Calculated properties

At the r2SCAN level, scandium manganese boride (ScMn2B2) in I4/mmm (transition: Néel) shows a magnetic energy difference E_disordered − E_ordered of 204 meV per spin, a proportion of spin magnitude preserved under magnetic disorder of 89 % and a pressure of the spin-disordered paramagnetic state relative to the magnetically ordered state of -1.4 GPa.